harmonic transition-state theory on RPBE//rev-vdW-DF2 gives the RuF5* → RuF4* + F* reaction on Ru-precovered (16.5 Ru/nm²) RuSi(110) of CsCl type with Ru/Si termination (A = 0.97 nm²) (remark: the program warned about an electronic state; it may split as it lands; may be too fast, as any rise to the separated fragments isn't counted) a log10 of the forward rate constant in s⁻¹ at 200 °C of 10.5, a log10 of the forward rate constant in s⁻¹ at 300 °C of 11.1 and a log10 of the forward rate constant in s⁻¹ at 400 °C of 11.5.
harmonic transition-state theory on r²SCAN+rVV10//rev-vdW-DF2 gives the reaction Mo(CH2CHCH2)Cp(CO)2* → Mo(cyclo[CCHCHCHCH])(CH2CHCH2)(CO)2* + H* on Mo(321) (remark: the same calculation in rev-vdW-DF2 missed its lab check on barriers; an adsorbate's ring lies on the surface, and has nearly left its metal) a log10 of the forward rate constant in s⁻¹ at 200 °C of 4.6, a log10 of the forward rate constant in s⁻¹ at 300 °C of 6.1, a log10 of the forward rate constant in s⁻¹ at 400 °C of 7.1 and a log10 of the site-normalized backward rate constant in s⁻¹ at unit coverages, 300 °C of -5.6.